{"formula": "InGaZnO₄ (amorphous, low density, 5.53 g/cm³)", "case": "O atom (bonded to 3 In and 1 Ga; 3.15 Å from the defect) at interstitial H (charge +1; as a hydroxyl; nearest metals In at 2.7 Å, In at 2.7 Å, Ga at 2.9 Å, In at 3.6 Å and Ga at 4.0 Å)", "xc": "HSE06 on r2SCAN geometries", "remark": "such values missed their lab check; a learned potential made the glass", "oxygen-17 quadrupolar coupling C_Q [MHz]": 2.94}
{"formula": "amorphous 1:2:1 indium-gallium-zinc oxide", "case": "O atom (neighbours Ga at 1.88 Å (which has 4 O), Ga at 1.94 Å (4 O), In at 2.16 Å (5 O), Zn at 2.29 Å (4 O); 2.33 Å from the defect) at an O vacancy (charge +2; the missing O was bonded to 2 Ga and 1 Zn; nearest metals Zn at 2.2 Å, Ga at 2.3 Å, Ga at 2.3 Å, Ga at 3.0 Å and Ga at 3.2 Å)", "xc": "DFT (r2SCAN)", "remark": "such values missed their lab check; a learned potential made the glass", "oxygen-17 quadrupolar coupling C_Q [MHz]": -3.70, "EFG asymmetry parameter η": 0.54}
{"formula": "amorphous In-Ga oxide (In:Ga = 1:1)", "case": "O atom (bonded to 1 In and 2 Ga; 2.78 Å from the defect) at an O vacancy holding two H (charge 0; as two H on metals; the missing O was bonded to 2 In and 1 Ga; nearest metals Ga at 1.9 Å, In at 2.1 Å, In at 2.2 Å, Ga at 3.6 Å and In at 3.7 Å)", "xc": "DFT (r2SCAN)", "remark": "such values missed their lab check; a learned potential made the glass", "oxygen-17 quadrupolar coupling C_Q [MHz]": 5.12, "EFG asymmetry parameter η": 0.23}
{"formula": "amorphous 3:1:2 indium-gallium-zinc oxide", "case": "O atom (bonded to 3 In and 1 Ga; to 2 In and 1 Ga without the defect; 2.72 Å from the defect) at an O vacancy holding one H (charge +1; as H on metal; the missing O was bonded to 4 In; nearest metals In at 2.0 Å, In at 2.3 Å, In at 2.4 Å, In at 2.4 Å and In at 3.4 Å)", "xc": "DFT (r2SCAN)", "remark": "such values missed their lab check; a learned potential made the glass; the structure isn't a minimum in HSE06; includes a lasting rearrangement of the glass; the sign means little, as η is near 1", "oxygen-17 quadrupolar coupling C_Q [MHz]": -2.38, "EFG asymmetry parameter η": 0.94}
{"formula": "amorphous In-Zn oxide (In:Zn = 1:5)", "case": "O atom (bonded to 1 In and 3 Zn; 3.94 Å from the defect) at an O vacancy (charge 0; the missing O was bonded to 3 In; nearest metals In at 1.8 Å, In at 1.9 Å, In at 2.3 Å, Zn at 3.1 Å and Zn at 3.2 Å)", "xc": "LAK on r2SCAN geometries", "remark": "such values missed their lab check; a learned potential made the glass", "oxygen-17 quadrupolar coupling C_Q [MHz]": -2.67}
{"formula": "a-Ga-Zn-O (cation ratio Ga:Zn = 5:1)", "case": "O atom (bonded to 3 Ga at 1.83 to 1.92 Å), defect-free, quenched sample 1", "xc": "DFT (r2SCAN)", "remark": "such values missed their lab check; a learned potential made the glass", "oxygen-17 quadrupolar coupling C_Q [MHz]": 5.94, "EFG asymmetry parameter η": 0.37}
{"formula": "amorphous 5:1:6 indium-gallium-zinc oxide", "case": "O atom (bonded to 2 In and 1 Zn; to 2 In and 2 Zn without the defect; 2.84 Å from the defect) at interstitial H (charge -1; as H on metal; nearest metals Zn at 1.7 Å, Zn at 1.8 Å, Zn at 2.7 Å, Zn at 3.1 Å and Zn at 3.2 Å)", "xc": "DFT (r2SCAN)", "remark": "such values missed their lab check; a learned potential made the glass; usually not the lowest form at this charge; the sign means little, as η is near 1", "oxygen-17 quadrupolar coupling C_Q [MHz]": 3.69, "EFG asymmetry parameter η": 0.96}
{"formula": "amorphous 1:3:2 indium-gallium-zinc oxide", "case": "O atom (bonded to 1 Ga and 2 Zn; 3.70 Å from the defect) at an O vacancy holding one H (charge +1; as H on metal; the missing O was bonded to 2 Ga and 1 Zn; nearest metals Ga at 1.7 Å, Zn at 1.9 Å, Ga at 2.1 Å, Ga at 2.9 Å and In at 3.5 Å)", "xc": "DFT (r2SCAN)", "remark": "such values missed their lab check; a learned potential made the glass", "oxygen-17 quadrupolar coupling C_Q [MHz]": 4.42, "EFG asymmetry parameter η": 0.62}
{"formula": "amorphous In-Ga-Zn oxide (In:Ga:Zn = 4:1:1)", "case": "O atom (bonded to 2 In and 1 Ga; to 3 In and 1 Ga without the defect; 2.18 Å from the defect) at an O vacancy holding one H (charge +1; as H on metal; the missing O was bonded to 2 In, 1 Ga and 1 Zn; nearest metals In at 2.1 Å, Ga at 2.1 Å, In at 2.2 Å, Zn at 2.4 Å and Zn at 3.4 Å)", "xc": "HSE06 on r2SCAN geometries", "remark": "such values missed their lab check; a learned potential made the glass", "oxygen-17 quadrupolar coupling C_Q [MHz]": 4.80}
{"formula": "amorphous 2:1:1 indium-gallium-zinc oxide", "case": "O atom (bonded to 2 Ga and 1 Zn; 2.72 Å from the defect) at an O vacancy holding one H (charge +1; as H on metal; the missing O was bonded to 2 In and 2 Zn; nearest metals Zn at 1.8 Å, Zn at 2.0 Å, In at 2.3 Å, In at 2.6 Å and Ga at 3.4 Å)", "xc": "LAK on r2SCAN geometries", "remark": "such values missed their lab check; a learned potential made the glass", "oxygen-17 quadrupolar coupling C_Q [MHz]": 3.96}
{"formula": "a-In-Zn-O (cation ratio In:Zn = 1:3)", "case": "O atom (bonded to 2 In and 2 Zn; 3.50 Å from the defect) at interstitial H (charge -1; as a hydroxyl; nearest metals Zn at 2.2 Å, Zn at 2.3 Å, In at 2.5 Å, In at 2.6 Å and In at 2.6 Å)", "xc": "LAK on r2SCAN geometries", "remark": "such values missed their lab check; a learned potential made the glass; it may ionize in a larger cell; metals trap two of the electrons, and in HSE06 such forms are almost never as stable as charge +1; includes a lasting rearrangement of the glass", "oxygen-17 quadrupolar coupling C_Q [MHz]": -1.96}
{"formula": "amorphous form of In₂O₃", "case": "O atom (bonded to 4 In at 2.05 to 2.24 Å), defect-free, quenched sample 2", "xc": "LAK on r2SCAN geometries", "remark": "such values missed their lab check; a learned potential made the glass", "oxygen-17 quadrupolar coupling C_Q [MHz]": -1.86}
{"formula": "amorphous 1:1:2 indium-gallium-zinc oxide", "case": "O atom (bonded to 1 In, 1 Ga and 2 Zn at 1.92 to 2.19 Å), defect-free, quenched sample 1", "xc": "r2SCAN with semicore states", "remark": "such values missed their lab check; a learned potential made the glass", "oxygen-17 quadrupolar coupling C_Q [MHz]": 2.39}
{"formula": "amorphous In-Ga-Zn oxide (In:Ga:Zn = 1:1:4)", "case": "O atom (bonded to 1 In, 1 Ga and 1 Zn; 1.72 Å from the defect) at interstitial H (charge -1; as a hydroxyl; nearest metals Zn at 2.4 Å, Zn at 2.6 Å, Zn at 2.6 Å, Ga at 2.7 Å and In at 2.7 Å)", "xc": "LAK on r2SCAN geometries", "remark": "such values missed their lab check; a learned potential made the glass; the structure isn't a minimum in HSE06; it may ionize in a larger cell; metals trap two of the electrons, and in HSE06 such forms are almost never as stable as charge +1", "oxygen-17 quadrupolar coupling C_Q [MHz]": 4.18}